rhombohedral aluminum telluride Al3Te4 in R-3m / r2SCAN+rVV10 / CIELAB lightness L*: 65 / colour parameter a*: -3 / CIELAB b*: -7 / metric chroma C*ab: 8
monoclinic scandium nickel gallium germanide Sc4Ni2GaGe4 in C2/m / DFT-r2SCAN / CIELAB lightness L*: 76 / colour parameter a*: 0.00 / CIELAB b*: 3 / metric chroma C*ab: 3
rhombohedral Mg8Ag6Zn intermetallic in R-3 / DFT-r2SCAN / CIELAB lightness L*: 87 / colour parameter a*: 0.00 / CIELAB b*: 6 / metric chroma C*ab: 6
tetragonal Ba2Pd3ZnGa4 intermetallic in P-4m2 / DFT-r2SCAN / CIELAB lightness L*: 86 / colour parameter a*: -5 / CIELAB b*: 11 / metric chroma C*ab: 12
Sc6Ru5Ge in Immm / DFT-r2SCAN / CIELAB lightness L*: 73 / colour parameter a*: 0.00 / CIELAB b*: 5 / metric chroma C*ab: 5
tetragonal VNi9Al2 intermetallic in P4/mmm / DFT-r2SCAN / CIELAB lightness L*: 86 / colour parameter a*: -2 / CIELAB b*: 2 / metric chroma C*ab: 3
cubic ScZrRu2 intermetallic in Fm-3m / DFT-r2SCAN / CIELAB lightness L*: 75 / colour parameter a*: 1 / CIELAB b*: 4 / metric chroma C*ab: 4
γ-ZrH / DFT-r2SCAN / CIELAB lightness L*: 74 / colour parameter a*: 2 / CIELAB b*: 0.00 / metric chroma C*ab: 2